First-principles data

When the reaction of the F⁻ anion with WO2(OH)–OWO2OH (model compound for WO3) that cleaves the W–O linkage in water (2 extra explicit H2O, [etchant] = 1 M, incoming ligand coordinates to the metal first) is calculated with ωB97M-V/SMD//B3LYP-D4 (remark: this method missed its lab check; includes the metal's uptake of water; the metal may hold too few waters; forms with a further bridge, which can be much lower, were left out), the reactant complex (RC) electronic energy relative to infinitely separated reactants is -134.1 kJ mol⁻¹, the TS1 electronic energy relative to the free reactants (W-F bond forms) is -131.6 kJ mol⁻¹, the relative electronic energy of the intermediate with the bond uncleaved and a new ligand other than water at the metal center (separated reactants = 0) is -164.7 kJ mol⁻¹, the electronic energy ΔEel of the second TS (H transfer with rupture of the W–O bond) referenced to the infinitely separated reactants is -114.0 kJ mol⁻¹ and the E_elec(PC) rel. to isolated reactants is -143.6 kJ mol⁻¹.
When an O atom (bonded to 2 In and 1 Ga; 3.40 Å from the defect) at an O vacancy (charge +2; the missing O was bonded to 3 In; nearest metals In at 2.3 Å, In at 2.4 Å, In at 2.8 Å, In at 3.6 Å and In at 3.6 Å) in amorphous In-Ga-Zn oxide (In:Ga:Zn = 4:1:1) is calculated with HSE06 on r2SCAN geometries (remark: such values missed their lab check; a learned potential made the glass; includes a lasting rearrangement of the glass), the C_Q (e²qQ/h) of ¹⁷O is 4.40 MHz.
When C-substituted AlSb (F-43m, 1.56% C occupancy on the Sb site, 2.7×10²⁰ cm⁻³) (neutral dopant repeated periodically, cell clamped at the dopant-free r2SCAN+rVV10 lattice, SO coupling ignored) is calculated with TASK on r2SCAN geometries (remark: the same calculation in HSE06 missed its lab check), the plasma effective mass of holes (undoped host, rigid bands, same carrier density) is 0.394 m₀ and the unscreened plasma energy of the undoped host in the rigid-band approximation at the same hole concentration is 0.967 eV.
We ran r2SCAN with semicore states on an O atom (bonded to 4 In at 2.15 to 2.20 Å) in indium zinc oxide (amorphous, 5 In per 1 Zn) (defect-free, melt-quenched sample 4) (remark: such values missed their lab check; a learned potential made the glass) and found that its C_Q (e²qQ/h) of ¹⁷O is 1.72 MHz.
When tetragonal (P42/nmc) Hf0.5Zr0.5O2 with Y on 6.25% of the cation sites and P on 6.25% of the cation sites (stress-free, one quasi-random Hf14Zr14Y2P2O64 cell) is calculated with r2SCAN+rVV10 (remark: the tetragonal cell is distorted, and is tetragonal only on average), the average Bader charge of Y is 2.27 e, the average Bader charge of Hf is 2.73 e, the average Bader charge of Zr is 2.70 e, the average Bader charge of P is 3.87 e and the average Bader charge of O is -1.38 e.
When an O atom (bonded to 3 Ga; 3.10 Å from the defect) at an O vacancy holding one H (charge +1; as H on metal; the missing O was bonded to 3 Ga; nearest metals Ga at 1.8 Å, Ga at 1.8 Å, Ga at 3.3 Å, Ga at 3.4 Å and Ga at 3.4 Å) in amorphous In-Ga-Zn-O (In:Ga:Zn = 1:3:2) is calculated with r2SCAN (remark: not checked against measurements; a learned potential made the glass; without the cell's charged background, about 0.2 eV higher per unit of positive charge; with the core hole its sign may differ), the initial-state O 1s binding energy relative to the average for oxygen in the defect-free film is -0.47 eV and the initial-state oxygen 1s core-electron binding energy minus that of the same atom without the defect is -0.58 eV.
We ran LAK ΔSCF on r2SCAN geometries on an O atom (neighbours Zn at 1.91 Å (which has 4 O), Zn at 1.99 Å (4 O), Zn at 2.02 Å (5 O), Zn at 2.03 Å (4 O); 3.3 Å from the defect) at an O vacancy (charge 0; the missing O was bonded to 2 Ga and 1 Zn; nearest metals Ga at 1.3 Å, Ga at 1.5 Å, Zn at 2.6 Å, Zn at 3.1 Å and Zn at 3.1 Å) in amorphous Ga-Zn oxide (Ga:Zn = 1:5) (remark: not checked against measurements; a learned potential made the glass) and found that its core-electron binding energy shift ΔCEBE of O 1s from the O mean in the defect-free film is -0.25 eV.
We ran r2SCAN+rVV10 on rescaled rev-vdW-DF2 geometries on a single Mg-for-Si substitution in the surface plane of TiSi(210) with mixed Si/Ti termination (b < c < a setting) (remark: the same calculation in rev-vdW-DF2 missed its lab check on pure metals) and found that its Mg-for-Si substitution energy vs. solid magnesium and silicon is 2.22 eV and its solute segregation energy (zero at the corresponding site 5.0 Å deep, negative where this site is more stable) is -0.57 eV.
When Ag on 1L 1T-HfS2 (one adsorbed atom) is calculated with r2SCAN+rVV10 (remark: may depend on the cell and k-mesh), the shortest interatomic distance to S at the equilibrium adsorption site (lowest in energy) is 2.56 Å, the perpendicular height over the clean surface's highest atom, in the most favorable site is 1.43 Å, the Bader charge at the preferred adsorption site is 0.54 e and the adatom local spin magnetic moment, magnitude, by Hirshfeld analysis at the energetically most favourable site is 0.00 Bohr magnetons.
When complex of one oxygen vacancy and 2 hydrogen atoms near the a-Al2O3/a-SiO2 interface (a-SiO2 side of interface 1, d = 1.7 Å) is calculated with TASK (remark: one site in one model; a metastable level in HSE06; the same calculation in HSE06 missed its lab check), the (+2/+1) charge transition level above the VBM of amorphous Al2O3 is 5.42 eV and the (+1/0) charge transition level above the VBM of amorphous Al2O3 is 1.04 eV.
When chromium incorporated on the nickel sublattice (CrNi) in NiSi (Pnma) is calculated with PBEsol on r2SCAN geometries, the Cr magnetic moment is 0.49 Bohr magnetons.
When the nitrogen-sulfur pair (NP–SP) in InP (charge +1, atom: N with 4 In at 2.22 to 2.27 Å, part of the defect) is calculated with PBEsol ΔSCF on r2SCAN geometries (remark: such values missed their lab check; one k-point can split like atoms by about 0.3 eV), the N 1s XPS chemical shift vs. N on the P site (q = 0) is 0.27 eV.
We ran PBEsol on wurtzite Zn0.67Mg0.33O with Sr on 16.7% of the cation sites (stress-free, one quasi-random Zn24Mg16Sr8O48 cell, uniform polarization reversal through the layered hexagonal structure) (remark: not checked against measurements) and found that its switching barrier Eb is 65.6 meV per formula unit, its energy of the switched state referenced to the as-built state, dopants staying on the same sites is -5.3 meV per formula unit and its half the switched polarization along c is 71.5 μC/cm2.
We ran r2SCAN on r2SCAN+rVV10 geometries on a Cl atom (in Cl3Ti; bonded to Ti, and to 2 Zr of the surface) of the adsorbed product of the step TiCl3* → TiCl2* + Cl* (earlier: TiCl4 dissociates at its bond to Cl) on clean monoclinic ZrO2(-111) surface (coverage 0.75 × 10¹⁴ cm⁻²) (remark: the product may have lower forms) and found that its ground-state Bader charge of Cl is -0.73 e, its Bader charge on core-ionised Cl, counting the hole's positive charge is -0.01 e and its gain in QTAIM electron population of the adsorbate due to the core hole (exaggerates the charge transfer) is 0.20.
We ran RPBE//rev-vdW-DF2 on the reaction Co(iPr-amd)2* → Co(CH3CH(CH2)NC(CH3)NCH(CH3)CH3)(iPr-amd)* + H* on Co/Si-terminated CoSi(100) precovered with 0.6 iPr-amd per nm² (1.56 nm² cell, iPr-amd: N,N'-diisopropylacetamidinate) (remark: the barrier may be far too high, as the path may not begin at the reactant's lowest pose; may be bound too weakly, as this method favours another spin) and found that its apparent activation energy relative to the gas-phase reactant is 3.91 eV.
We ran r2SCAN on r2SCAN+rVV10 geometries on a surface F atom (bonded to 2 Hf, and to Zr of the adsorbate; 0.8 Å below the adsorbate-free surface's top heavy atom) beside intact adsorbed ZrCl4 on fluorinated monoclinic HfO2(-111) surface (18.3 F/nm²) (coverage 0.76 × 10¹⁴ cm⁻²) (remark: the surface is metastable, as it has a lower form; partly dissociated, with a bond stretched by over 18%) and found that its ground-state Bader charge of F is -0.75 e and its Bader charge on core-ionised F, counting the hole's positive charge is -0.04 e.